Relaxed structures from a DFT study of As on Ge's site next to Sb on Ge's site in GeO2 (P42/mnm)

They can include metastable forms and reference structures, such as a clean host or a free molecule. Learned potentials proposed many of the starting structures, and made any amorphous part.

A periodic cell (AsGe46O96Sb, charge +2), relaxed in HSE06:
144
Lattice="0 8.8155 8.5845 8.8155 0 -8.5845 0 8.8155 -8.5845" pbc="T T T"
O 7.475 7.464 -14.304
Ge 8.811 8.82 -14.222
O 7.979 5.273 -12.885
Ge 6.615 6.619 -12.864
O 5.267 7.967 -12.874
O 7.96 9.671 -12.841
O 7.465 7.465 -11.434
Ge 4.409 8.817 -11.445
O 5.753 10.168 -11.441
O 7.463 11.878 -11.441
Ge 8.814 13.222 -11.445
O 7.959 5.251 -10.012
Ge 6.61 6.607 -10.01
O 5.239 7.954 -10.002
O 3.539 9.659 -10.005
O 7.958 9.672 -10.002
Ge 6.608 11.022 -10.021
O 5.26 12.371 -10.013
O 7.972 14.092 -10.005
O 7.472 3.035 -8.579
O 5.742 5.754 -8.581
O 7.458 7.46 -8.584
Ge 4.439 8.85 -8.578
O 1.383 10.191 -8.58
O 5.758 10.176 -8.585
O 3.063 11.877 -8.584
O 7.455 11.872 -8.585
Ge 4.407 13.224 -8.582
Ge 8.781 13.192 -8.578
O 5.754 14.568 -8.584
O 7.44 16.247 -8.58
O 3.023 7.457 -8.536
O 5.234 3.582 -7.153
O 3.524 5.292 -7.154
O 7.958 5.251 -7.155
Ge 6.615 6.606 -7.157
O 5.255 7.965 -7.155
O 3.551 9.675 -7.151
O 7.957 9.673 -7.162
Ge 6.608 11.022 -7.154
O 5.261 12.369 -7.151
O 7.956 14.08 -7.151
O 7.96 0.856 -7.077
Ge 6.571 2.245 -7.141
As 2.236 6.579 -7.142
O 0.905 7.911 -7.092
Ge 2.23 11.055 -7.129
Ge 6.575 15.401 -7.129
O 1.375 5.768 -5.765
O 3.048 7.441 -5.765
O 5.752 1.362 -5.72
O 3.058 3.07 -5.729
O 7.453 3.063 -5.72
Ge 4.41 4.406 -5.696
O 5.745 5.757 -5.729
O 7.461 7.463 -5.732
Ge 4.436 8.844 -5.727
O 1.351 10.156 -5.72
O 5.76 10.174 -5.724
O 3.061 11.874 -5.705
O 7.457 11.871 -5.724
Ge 4.407 13.224 -5.723
Ge 8.787 13.195 -5.727
O 5.756 14.57 -5.705
O 3.552 0.853 -4.291
Ge 6.605 2.211 -4.285
O 0.859 3.565 -4.302
O 5.258 3.558 -4.283
O 3.547 5.268 -4.292
O 7.962 5.264 -4.291
Ge 2.209 6.606 -4.268
Ge 6.615 6.612 -4.304
O 0.864 7.952 -4.268
O 5.25 7.956 -4.302
O 3.542 9.652 -4.301
O 7.958 9.673 -4.322
Ge 2.197 11.016 -4.28
Ge 6.605 11.025 -4.29
O 0.848 12.364 -4.29
O 5.261 12.369 -4.295
O 3.554 14.077 -4.294
O 3.062 3.062 -2.875
Ge 0 4.408 -2.863
Ge 4.407 4.409 -2.853
O 1.352 5.755 -2.86
O 5.753 5.753 -2.875
O 3.061 7.464 -2.86
O 7.464 7.465 -2.866
Ge 4.407 8.816 -2.863
O 5.751 10.172 -2.866
O 3.059 11.874 -2.858
O 7.459 11.88 -2.866
Ge 4.408 13.223 -2.879
O 1.357 14.567 -2.863
O 5.757 14.572 -2.858
O 3.064 16.274 -2.863
Ge 0 8.815 -2.826
O 1.35 10.166 -2.849
Ge 2.231 2.235 -1.453
Ge 6.58 6.584 -1.453
O 7.945 9.686 -1.506
Ge 2.238 15.393 -1.457
O 0.882 16.749 -1.496
O 0.855 3.546 -1.432
O 3.554 5.261 -1.43
Ge 2.206 6.609 -1.423
O 0.856 7.959 -1.42
O 5.269 7.96 -1.432
O 3.564 9.672 -1.428
Ge 2.209 11.021 -1.426
Ge 6.577 11.054 -1.44
O 0.862 12.392 -1.417
O 5.253 12.378 -1.435
O 3.553 14.078 -1.428
Ge 0.007 4.412 0.001
O 1.354 5.753 0.001
O 3.062 7.461 0.002
Ge 0 8.816 0.002
Ge 4.404 8.808 0.001
Sb 8.814 8.817 -0.006
O 1.355 10.173 0
O 5.781 10.159 0.005
O 3.061 11.888 0.004
Ge 4.409 13.222 -0.014
O 1.359 14.608 0.048
O 0.855 3.546 1.434
O 3.557 5.259 1.434
Ge 2.206 6.609 1.43
O 0.854 7.961 1.422
O 5.269 7.96 1.434
O 3.565 9.673 1.429
Ge 2.21 11.016 1.428
O 0.85 12.376 1.429
Ge 0 8.815 2.833
Ge 0.001 4.41 2.864
O 1.352 5.755 2.859
O 3.061 7.464 2.859
Ge 4.405 8.814 2.864
O 1.352 10.17 2.853
Ge 2.21 6.605 4.28
O 0.858 7.958 4.264
Ge 2.203 11.016 4.28
Ge 0 8.815 5.645
O 1.35 10.167 5.718

A periodic cell (AsGe46O96Sb), relaxed in HSE06:
144
Lattice="0 8.8155 8.5845 8.8155 0 -8.5845 0 8.8155 -8.5845" pbc="T T T"
O 7.42 7.42 -14.305
O 7.96 5.27 -12.876
O 5.269 7.96 -12.876
O 7.941 9.69 -12.781
Ge 8.811 4.41 -11.446
O 7.461 7.462 -11.437
Ge 4.409 8.811 -11.446
O 5.751 10.171 -11.435
O 7.459 11.88 -11.435
O 7.958 5.266 -10.013
Ge 6.613 6.613 -10.006
O 5.265 7.958 -10.013
O 3.564 9.67 -10.025
O 7.958 9.673 -9.986
Ge 6.601 11.029 -10.006
O 5.263 12.367 -10.024
O 7.96 14.066 -10.025
O 7.463 3.053 -8.592
Ge 8.813 4.4 -8.587
O 5.754 5.754 -8.583
O 3.052 7.463 -8.592
O 7.463 7.464 -8.579
Ge 4.4 8.813 -8.587
O 5.753 10.169 -8.581
O 7.462 11.878 -8.581
O 5.252 3.563 -7.154
O 3.562 5.253 -7.154
O 7.957 5.258 -7.157
Ge 6.608 6.608 -7.155
O 5.257 7.957 -7.157
O 7.958 9.673 -7.161
Ge 6.603 11.028 -7.154
Ge 2.254 11.07 -7.179
Ge 6.561 15.377 -7.179
Ge 6.575 2.24 -7.134
Ge 2.239 6.576 -7.134
O 3.558 9.672 -7.148
O 5.263 12.367 -7.143
O 7.959 14.072 -7.148
O 7.856 0.959 -7.038
O 0.958 7.857 -7.039
O 5.713 1.382 -5.688
O 3.061 3.061 -5.722
O 7.433 3.102 -5.688
Ge 4.407 4.408 -5.715
Ge 8.811 4.413 -5.72
O 1.381 5.714 -5.688
O 5.754 5.755 -5.722
O 3.102 7.434 -5.688
O 7.462 7.462 -5.736
Sb 0 8.816 -5.713
Ge 4.413 8.811 -5.72
O 1.395 10.211 -5.721
O 5.754 10.168 -5.726
O 3.072 11.887 -5.719
O 7.462 11.877 -5.726
Ge 4.407 13.223 -5.723
O 5.743 14.559 -5.719
Ge 6.575 2.24 -4.271
O 5.251 3.565 -4.283
O 3.564 5.251 -4.283
O 7.97 5.27 -4.29
Ge 2.24 6.576 -4.271
Ge 6.615 6.615 -4.3
O 5.269 7.971 -4.29
O 3.546 9.671 -4.292
O 7.957 9.674 -4.344
Ge 2.229 11.045 -4.274
Ge 6.604 11.027 -4.3
O 0.855 12.361 -4.292
O 5.258 12.373 -4.292
O 3.557 14.074 -4.292
Ge 2.211 15.42 -4.3
Ge 6.585 15.401 -4.274
O 0.874 7.942 -4.197
O 3.065 3.065 -2.874
Ge 4.407 4.408 -2.851
O 1.355 5.751 -2.851
O 5.75 5.75 -2.874
O 3.064 7.46 -2.851
O 7.456 7.456 -2.883
Ge 4.405 8.82 -2.862
O 1.354 10.169 -2.853
O 5.733 10.185 -2.877
O 3.063 11.879 -2.851
O 7.446 11.898 -2.877
Ge 0.004 13.221 -2.862
Ge 4.407 13.223 -2.864
O 1.369 14.549 -2.877
O 5.752 14.567 -2.851
O 3.082 16.262 -2.877
Ge 0 8.816 -2.787
O 7.936 9.695 -1.589
O 0.879 16.752 -1.588
Ge 2.231 2.232 -1.452
Ge 6.583 6.584 -1.452
O 0.854 3.565 -1.441
O 3.551 5.264 -1.44
Ge 2.214 6.602 -1.422
O 0.857 7.958 -1.401
O 5.25 7.961 -1.441
O 3.55 9.673 -1.428
Ge 2.202 11.018 -1.421
Ge 6.6 11.031 -1.446
O 0.857 12.366 -1.428
O 5.258 12.373 -1.432
O 3.557 14.074 -1.432
Ge 2.215 15.415 -1.446
O 1.442 1.442 -0.024
O 3.105 3.105 -0.013
Ge 4.407 4.408 0.001
O 5.71 5.711 -0.013
O 1.353 5.753 0.003
O 7.373 7.373 -0.024
O 3.062 7.462 0.003
Ge 0 8.816 0.017
Ge 4.415 8.818 -0.002
O 1.351 10.167 0.005
O 5.762 10.168 -0.008
O 3.061 11.877 0.001
Ge 0.002 13.231 -0.002
Ge 4.407 13.223 -0.009
O 1.352 14.578 -0.007
O 0.856 3.559 1.436
O 3.551 5.264 1.442
Ge 2.212 6.603 1.431
O 0.857 7.958 1.424
O 5.256 7.959 1.436
O 3.558 9.674 1.427
Ge 2.207 11.023 1.429
O 0.858 12.374 1.427
Ge 0 8.816 2.829
O 1.353 10.169 2.848
O 1.352 5.754 2.859
O 3.061 7.463 2.859
Ge 4.402 8.82 2.864
Ge 0.004 13.218 2.864
O 0.858 7.957 4.241
O 3.546 9.661 4.295
Ge 2.2 11.016 4.284
O 0.845 12.362 4.295
Ge 0 8.816 5.627
O 1.359 10.175 5.701
As -0.001 8.816 8.43

A periodic cell (AsGe46O96Sb, charge +2), relaxed in DD-r2SCAN (24.9% exact exchange):
144
Lattice="0 8.7384 8.5328 8.7384 0 -8.5328 0 8.7384 -8.5328" pbc="T T T"
O 7.413 7.401 -14.218
Ge 8.734 8.743 -14.136
O 7.907 5.23 -12.808
Ge 6.557 6.56 -12.787
O 5.224 7.894 -12.797
O 7.887 9.589 -12.764
O 7.402 7.403 -11.365
Ge 4.37 8.739 -11.377
O 5.7 10.076 -11.371
O 7.401 11.777 -11.371
Ge 8.737 13.106 -11.377
O 7.886 5.208 -9.952
Ge 6.551 10.926 -9.959
O 5.217 12.26 -9.954
Ge 6.552 6.549 -9.95
O 5.195 7.881 -9.942
O 3.505 9.576 -9.945
O 7.886 9.59 -9.942
O 7.9 13.972 -9.945
O 7.41 3.01 -8.528
O 5.69 5.701 -8.529
O 2.998 7.394 -8.485
O 7.395 7.398 -8.532
Ge 4.397 8.77 -8.526
O 1.371 10.101 -8.528
O 5.705 10.084 -8.533
O 3.04 11.777 -8.532
O 7.392 11.772 -8.533
Ge 4.369 13.108 -8.53
Ge 8.707 13.079 -8.526
O 5.7 14.437 -8.532
O 7.375 16.106 -8.528
Ge 6.515 2.223 -7.097
O 5.192 3.547 -7.11
O 3.491 5.248 -7.112
O 7.885 5.207 -7.112
As 2.216 6.523 -7.099
Ge 6.557 6.548 -7.114
O 5.211 7.891 -7.112
O 3.517 9.592 -7.108
O 7.885 9.591 -7.119
Ge 6.551 10.926 -7.111
Ge 2.212 10.959 -7.086
O 5.218 12.259 -7.107
O 7.885 13.96 -7.108
Ge 6.517 15.265 -7.086
O 7.887 0.852 -7.034
O 0.899 7.839 -7.05
O 5.699 1.347 -5.685
O 3.034 3.046 -5.695
O 7.391 3.039 -5.685
Ge 4.372 4.366 -5.663
O 1.36 5.715 -5.73
O 5.692 5.704 -5.695
O 3.023 7.378 -5.73
O 7.398 7.401 -5.697
Ge 4.395 8.764 -5.692
O 1.337 10.064 -5.686
O 5.706 10.081 -5.69
O 3.037 11.773 -5.671
O 7.395 11.77 -5.69
Ge 4.369 13.108 -5.688
Ge 8.713 13.081 -5.692
O 5.704 14.44 -5.671
O 3.518 0.848 -4.265
Ge 6.547 2.191 -4.258
O 0.855 3.532 -4.276
O 5.215 3.524 -4.258
O 3.514 5.225 -4.267
O 7.89 5.22 -4.265
Ge 6.557 6.554 -4.278
O 5.206 7.883 -4.276
O 3.508 9.57 -4.275
O 7.885 9.591 -4.296
Ge 2.178 10.919 -4.254
Ge 6.548 10.929 -4.266
O 0.844 12.253 -4.264
O 5.218 12.259 -4.269
O 3.52 13.956 -4.268
Ge 2.19 6.548 -4.241
O 0.859 7.879 -4.242
O 3.039 3.038 -2.858
O 5.7 5.7 -2.858
Ge 4.369 13.108 -2.861
Ge -0.001 4.37 -2.845
Ge 4.368 4.37 -2.836
O 1.337 5.702 -2.842
O 3.037 7.401 -2.842
O 7.401 7.403 -2.849
Ge 0 8.738 -2.809
Ge 4.369 8.739 -2.845
O 1.335 10.075 -2.832
O 5.698 10.08 -2.85
O 3.035 11.772 -2.841
O 7.397 11.779 -2.85
O 1.342 14.437 -2.847
O 5.704 14.441 -2.841
O 3.04 16.135 -2.847
O 7.873 9.604 -1.497
O 0.876 16.601 -1.486
Ge 2.213 2.216 -1.444
O 0.851 3.513 -1.424
O 3.521 5.218 -1.422
Ge 6.522 6.525 -1.444
Ge 2.187 6.551 -1.414
O 0.851 7.887 -1.411
O 5.226 7.888 -1.424
O 3.53 9.591 -1.419
Ge 2.189 10.925 -1.417
Ge 6.521 10.956 -1.433
O 0.858 12.281 -1.409
O 5.21 12.266 -1.426
O 3.52 13.957 -1.418
Ge 2.217 15.26 -1.45
Ge 0.006 4.373 0.001
O 1.34 5.7 0.002
O 3.038 7.399 0.002
Ge 0 8.738 0.002
Ge 4.366 8.732 0.001
Sb 8.736 8.74 -0.006
O 1.34 10.081 0
O 5.728 10.066 0.005
O 3.037 11.787 0.004
Ge 4.371 13.105 -0.013
O 1.344 14.478 0.048
O 0.85 3.512 1.425
O 3.523 5.215 1.426
Ge 2.187 6.551 1.422
O 0.85 7.889 1.414
O 5.226 7.888 1.425
O 3.531 9.591 1.42
Ge 2.19 10.92 1.419
O 0.847 12.266 1.421
Ge 0.001 4.371 2.847
O 1.337 5.701 2.841
O 3.037 7.401 2.841
Ge 0 8.738 2.816
Ge 4.367 8.738 2.847
O 1.337 10.078 2.835
O 0.853 7.886 4.238
Ge 2.19 6.548 4.254
Ge 2.184 10.92 4.254
Ge 0 8.738 5.61
O 1.336 10.075 5.684

A periodic cell (AsGe46O96Sb), relaxed in DD-r2SCAN (24.9% exact exchange):
144
Lattice="0 8.7384 8.5328 8.7384 0 -8.5328 0 8.7384 -8.5328" pbc="T T T"
O 7.355 7.356 -14.219
O 7.888 5.225 -12.798
O 5.224 7.888 -12.798
O 7.869 9.607 -12.705
Ge 8.735 4.371 -11.377
O 7.399 7.399 -11.369
Ge 4.371 8.735 -11.377
O 5.698 10.08 -11.366
O 7.397 11.779 -11.366
O 7.886 5.222 -9.953
O 5.221 7.886 -9.953
O 3.532 9.589 -9.966
O 5.22 12.257 -9.964
O 7.887 13.945 -9.966
Ge 6.555 6.556 -9.946
O 7.886 9.591 -9.927
Ge 6.544 10.932 -9.946
O 7.4 3.029 -8.541
Ge 8.736 4.362 -8.535
O 5.701 5.702 -8.532
O 3.028 7.401 -8.541
O 7.401 7.402 -8.528
Ge 4.361 8.737 -8.535
O 5.7 10.077 -8.53
O 7.399 11.777 -8.53
Ge 6.515 2.223 -7.089
O 5.208 3.53 -7.111
O 3.53 5.208 -7.111
O 7.885 5.215 -7.115
Ge 2.223 6.515 -7.089
Ge 6.55 6.551 -7.113
O 5.214 7.885 -7.115
O 3.525 9.589 -7.105
O 7.886 9.591 -7.119
Ge 6.546 10.931 -7.111
Ge 2.233 10.972 -7.136
O 5.22 12.256 -7.101
O 7.887 13.952 -7.105
Ge 6.505 15.244 -7.136
O 7.776 0.963 -6.976
O 0.962 7.776 -6.976
O 5.653 1.372 -5.651
O 3.036 3.036 -5.688
O 7.366 3.085 -5.651
Ge 4.369 4.369 -5.679
Ge 8.733 4.375 -5.686
O 1.372 5.654 -5.651
O 5.702 5.702 -5.688
O 3.084 7.367 -5.651
O 7.4 7.4 -5.703
Sb 0 8.739 -5.683
Ge 4.375 8.733 -5.686
O 1.382 10.121 -5.686
O 5.701 10.077 -5.691
O 3.048 11.787 -5.686
O 7.4 11.776 -5.691
Ge 4.369 13.108 -5.689
O 5.69 14.429 -5.686
O 5.207 3.531 -4.255
O 3.531 5.207 -4.255
O 7.899 5.228 -4.263
Ge 6.557 6.558 -4.275
O 5.228 7.899 -4.263
O 3.513 9.589 -4.266
O 7.884 9.592 -4.319
Ge 6.546 10.931 -4.274
O 0.85 12.252 -4.266
O 5.214 12.262 -4.266
O 3.523 13.953 -4.266
Ge 2.192 15.285 -4.274
Ge 6.519 2.219 -4.245
Ge 2.218 6.52 -4.245
O 0.868 7.87 -4.172
Ge 2.211 10.95 -4.249
Ge 6.527 15.266 -4.249
O 3.04 3.041 -2.858
O 5.697 5.698 -2.858
O 7.394 7.394 -2.867
O 5.683 10.092 -2.858
O 7.384 11.794 -2.858
O 1.353 14.422 -2.858
O 3.055 16.123 -2.858
Ge 4.369 4.369 -2.834
O 1.341 5.698 -2.834
O 3.04 7.398 -2.834
Ge 0 8.739 -2.772
Ge 4.367 8.742 -2.845
O 1.339 10.078 -2.836
O 3.039 11.778 -2.834
Ge 0.003 13.106 -2.845
Ge 4.369 13.108 -2.847
O 5.699 14.437 -2.834
O 7.867 9.609 -1.58
O 0.87 16.606 -1.58
Ge 2.213 2.214 -1.445
O 0.85 3.532 -1.433
O 3.518 5.22 -1.431
Ge 2.193 6.545 -1.413
Ge 6.524 6.525 -1.445
O 0.852 7.886 -1.394
O 5.206 7.888 -1.433
O 3.516 9.591 -1.42
Ge 2.182 10.921 -1.414
Ge 6.541 10.936 -1.436
O 0.852 12.255 -1.42
O 5.214 12.262 -1.423
O 3.523 13.953 -1.423
Ge 2.197 15.28 -1.436
O 1.43 1.431 -0.029
O 3.08 3.08 -0.012
Ge 4.369 4.369 0.001
O 1.338 5.7 0.003
O 5.658 5.659 -0.012
O 7.307 7.308 -0.029
O 3.038 7.4 0.003
Ge 0 8.739 0.015
Ge 4.376 8.74 -0.002
O 1.337 10.075 0.005
O 5.71 10.076 -0.008
O 3.037 11.775 0
Ge 0.001 13.115 -0.002
Ge 4.369 13.108 -0.009
O 1.338 14.449 -0.008
O 0.85 3.525 1.428
O 3.518 5.221 1.432
Ge 2.192 6.546 1.422
O 0.852 7.886 1.414
O 5.213 7.888 1.428
O 3.523 9.592 1.418
Ge 2.187 10.926 1.42
O 0.853 12.262 1.418
O 1.338 5.701 2.841
O 3.037 7.4 2.841
Ge 0 8.739 2.81
Ge 4.363 8.744 2.847
O 1.338 10.077 2.83
Ge 0.005 13.102 2.847
O 0.853 7.885 4.214
O 3.51 9.578 4.269
Ge 2.181 10.919 4.258
O 0.839 12.249 4.269
Ge 0 8.739 5.588
O 1.344 10.083 5.666
As 0 8.739 8.366

A periodic cell (AsGe46O96Sb, charge +2), relaxed in r2SCAN:
144
Lattice="0 8.8232 8.6103 8.8232 0 -8.6103 0 8.8232 -8.6103" pbc="T T T"
O 7.482 7.472 -14.347
Ge 8.818 8.828 -14.263
O 7.985 5.279 -12.924
Ge 6.621 6.624 -12.903
O 5.273 7.973 -12.913
O 7.965 9.681 -12.879
O 7.472 7.473 -11.468
Ge 4.413 8.824 -11.48
O 5.757 10.176 -11.475
O 7.471 11.89 -11.475
Ge 8.822 13.234 -11.48
Ge 6.614 11.032 -10.051
O 7.964 5.257 -10.042
Ge 6.616 6.613 -10.04
O 5.245 7.959 -10.032
O 3.54 9.668 -10.036
O 7.964 9.682 -10.032
O 5.266 12.38 -10.044
O 7.978 14.106 -10.036
O 7.481 3.038 -8.606
O 5.747 5.758 -8.607
O 3.028 7.467 -8.567
O 7.466 7.468 -8.61
Ge 4.442 8.857 -8.604
O 1.386 10.202 -8.606
O 5.762 10.184 -8.611
O 3.068 11.89 -8.61
O 7.462 11.884 -8.611
Ge 4.411 13.235 -8.607
Ge 8.79 13.205 -8.604
O 5.757 14.578 -8.61
O 7.445 16.26 -8.606
Ge 6.578 2.245 -7.162
O 5.241 3.583 -7.175
O 3.529 5.294 -7.176
O 7.964 5.257 -7.177
As 2.238 6.585 -7.163
Ge 6.621 6.612 -7.178
O 5.26 7.97 -7.177
O 3.552 9.684 -7.173
O 7.963 9.683 -7.184
Ge 6.614 11.032 -7.176
Ge 2.233 11.066 -7.15
O 5.267 12.379 -7.172
O 7.962 14.094 -7.173
Ge 6.581 15.413 -7.15
O 7.963 0.86 -7.096
O 0.905 7.919 -7.11
O 1.374 5.769 -5.777
O 3.054 7.449 -5.777
O 5.756 1.362 -5.737
O 3.062 3.073 -5.746
O 7.461 3.068 -5.737
Ge 4.415 4.408 -5.713
O 5.75 5.761 -5.746
O 7.469 7.471 -5.75
Ge 4.44 8.851 -5.744
O 1.351 10.164 -5.736
O 5.764 10.181 -5.741
O 3.065 11.886 -5.722
O 7.465 11.883 -5.741
Ge 4.411 13.235 -5.741
Ge 8.795 13.207 -5.744
O 5.76 14.581 -5.722
Ge 6.611 2.212 -4.297
O 0.862 3.567 -4.315
O 5.264 3.559 -4.296
O 3.549 5.274 -4.304
O 7.968 5.27 -4.304
Ge 2.211 6.612 -4.279
Ge 6.621 6.618 -4.317
O 0.866 7.958 -4.279
O 5.256 7.962 -4.315
O 3.544 9.662 -4.313
O 7.963 9.683 -4.336
Ge 2.199 11.026 -4.292
Ge 6.611 11.035 -4.304
O 0.85 12.374 -4.303
O 5.267 12.379 -4.309
O 3.556 14.09 -4.307
O 3.067 3.066 -2.884
Ge -0.001 4.412 -2.871
Ge 4.411 4.413 -2.861
O 1.352 5.758 -2.867
O 5.757 5.756 -2.884
O 3.065 7.471 -2.867
O 7.471 7.473 -2.876
Ge 4.411 8.824 -2.871
O 1.35 10.174 -2.858
O 5.754 10.18 -2.875
O 3.063 11.885 -2.867
O 7.466 11.892 -2.875
Ge 4.411 13.235 -2.888
O 1.357 14.578 -2.873
O 5.761 14.583 -2.867
O 3.069 16.289 -2.873
Ge 0 8.823 -2.834
Ge 2.234 2.238 -1.458
Ge 6.585 6.589 -1.458
O 7.949 9.697 -1.513
Ge 2.239 15.407 -1.464
O 0.884 16.763 -1.503
O 0.857 3.548 -1.437
O 3.556 5.267 -1.435
Ge 2.208 6.615 -1.426
O 0.858 7.965 -1.423
O 5.275 7.966 -1.437
O 3.566 9.682 -1.432
Ge 2.21 11.03 -1.43
Ge 6.583 11.063 -1.445
O 0.864 12.401 -1.422
O 5.259 12.387 -1.439
O 3.556 14.091 -1.432
Ge 0.007 4.415 0.001
O 1.354 5.757 0.002
O 3.066 7.469 0.002
Ge 0 8.823 0.002
Ge 4.408 8.816 0.001
Sb 8.821 8.826 -0.007
O 1.355 10.181 0
O 5.786 10.165 0.005
O 3.065 11.9 0.004
Ge 4.414 13.232 -0.014
O 1.356 14.619 0.044
O 0.857 3.548 1.438
O 3.559 5.264 1.438
Ge 2.208 6.615 1.435
O 0.856 7.967 1.426
O 5.276 7.966 1.438
O 3.567 9.683 1.433
Ge 2.211 11.026 1.432
O 0.853 12.386 1.433
Ge 0 8.823 2.841
Ge 0.001 4.414 2.873
O 1.352 5.758 2.867
O 3.065 7.471 2.867
Ge 4.409 8.822 2.873
O 1.352 10.178 2.861
Ge 2.212 6.611 4.292
O 0.859 7.964 4.276
O 3.554 9.678 4.306
Ge 2.205 11.025 4.293
Ge 0 8.823 5.66
O 1.35 10.175 5.735

A periodic cell (AsGe46O96Sb), relaxed in r2SCAN:
144
Lattice="0 8.8232 8.6103 8.8232 0 -8.6103 0 8.8232 -8.6103" pbc="T T T"
O 7.426 7.427 -14.348
O 7.966 5.276 -12.915
O 5.276 7.967 -12.915
O 7.946 9.701 -12.818
Ge 8.819 4.414 -11.481
O 7.469 7.47 -11.471
Ge 4.413 8.819 -11.481
O 5.754 10.18 -11.47
O 7.467 11.893 -11.47
O 3.564 9.679 -10.055
O 5.269 12.377 -10.054
O 7.967 14.082 -10.055
O 7.964 5.272 -10.043
Ge 6.619 6.62 -10.035
O 5.271 7.965 -10.043
O 7.963 9.683 -10.015
Ge 6.607 11.039 -10.036
O 7.471 3.057 -8.618
Ge 8.82 4.405 -8.612
O 5.758 5.758 -8.609
O 3.056 7.471 -8.618
O 7.471 7.472 -8.604
Ge 4.404 8.821 -8.612
O 5.756 10.177 -8.607
O 7.469 11.89 -8.607
Ge 6.581 2.242 -7.158
O 5.258 3.565 -7.176
O 3.564 5.259 -7.176
O 7.962 5.263 -7.179
Ge 2.242 6.581 -7.158
Ge 6.614 6.614 -7.176
O 5.262 7.962 -7.179
O 3.559 9.681 -7.17
O 7.964 9.683 -7.181
Ge 6.609 11.037 -7.175
Ge 2.257 11.08 -7.199
O 5.269 12.377 -7.165
O 7.965 14.087 -7.17
Ge 6.566 15.39 -7.199
O 7.868 0.955 -7.076
O 0.955 7.869 -7.076
O 7.469 7.47 -5.753
O 5.722 1.379 -5.707
O 3.065 3.065 -5.74
O 7.444 3.101 -5.707
Ge 4.411 4.412 -5.733
Ge 8.819 4.417 -5.737
O 1.378 5.723 -5.707
O 5.758 5.758 -5.739
O 3.1 7.445 -5.707
Sb 0 8.823 -5.729
Ge 4.417 8.819 -5.737
O 1.396 10.22 -5.738
O 5.757 10.176 -5.743
O 3.076 11.9 -5.736
O 7.47 11.889 -5.743
Ge 4.411 13.235 -5.74
O 5.747 14.57 -5.736
O 7.963 9.684 -4.355
Ge 6.581 2.242 -4.284
O 5.257 3.567 -4.296
O 3.566 5.257 -4.296
O 7.975 5.275 -4.303
Ge 2.241 6.582 -4.284
Ge 6.62 6.621 -4.313
O 5.274 7.976 -4.303
O 3.547 9.68 -4.305
Ge 6.61 11.037 -4.313
Ge 2.232 11.056 -4.286
O 0.857 12.371 -4.305
O 5.263 12.383 -4.305
O 3.559 14.087 -4.305
Ge 2.213 15.433 -4.313
Ge 6.59 15.414 -4.286
O 0.877 7.946 -4.207
O 3.069 3.069 -2.883
Ge 4.411 4.412 -2.86
O 1.356 5.754 -2.86
O 5.754 5.754 -2.883
O 3.069 7.467 -2.86
O 7.464 7.464 -2.892
Ge 4.409 8.828 -2.871
O 1.353 10.177 -2.861
O 5.736 10.193 -2.887
O 3.067 11.891 -2.858
O 7.453 11.91 -2.887
Ge 0.004 13.233 -2.871
Ge 4.411 13.235 -2.873
O 1.369 14.56 -2.887
O 5.755 14.579 -2.858
O 3.086 16.277 -2.887
Ge 0 8.823 -2.794
O 7.941 9.706 -1.591
O 0.882 16.764 -1.591
Ge 2.231 2.232 -1.457
Ge 6.591 6.592 -1.457
Ge 6.605 11.041 -1.451
Ge 2.217 15.429 -1.451
O 0.855 3.565 -1.445
O 3.553 5.27 -1.444
Ge 2.216 6.607 -1.426
O 0.859 7.964 -1.405
O 5.258 7.968 -1.445
O 3.551 9.682 -1.433
Ge 2.203 11.027 -1.425
O 0.858 12.375 -1.433
O 5.264 12.383 -1.436
O 3.559 14.087 -1.436
O 1.437 1.438 -0.021
O 3.106 3.106 -0.013
Ge 4.411 4.412 0.001
O 5.717 5.717 -0.013
O 1.353 5.757 0.003
O 7.386 7.386 -0.021
O 3.066 7.47 0.003
Ge 0 8.823 0.018
Ge 4.418 8.826 -0.002
O 1.351 10.175 0.006
O 5.767 10.176 -0.008
O 3.065 11.889 0.001
Ge 0.002 13.242 -0.002
Ge 4.411 13.235 -0.009
O 1.352 14.59 -0.008
O 0.857 3.56 1.44
O 3.553 5.27 1.445
Ge 2.214 6.609 1.435
O 0.859 7.964 1.429
O 5.263 7.966 1.44
O 3.56 9.684 1.432
Ge 2.209 11.032 1.434
O 0.861 12.384 1.432
Ge 0 8.823 2.839
O 1.353 5.758 2.867
O 3.065 7.471 2.867
Ge 4.406 8.827 2.873
O 1.353 10.177 2.857
Ge 0.004 13.23 2.873
O 0.86 7.963 4.255
O 3.548 9.671 4.307
Ge 2.202 11.026 4.297
O 0.847 12.372 4.307
Ge 0 8.823 5.647
O 1.359 10.182 5.719
As 0 8.824 8.462
